Calculated properties

[LAK] HfZr2N3 [Cmcm], -3% biaxial strain in the (001) plane: density of states within about 0.4 eV of the Fermi level = 0.277 states/eV per atom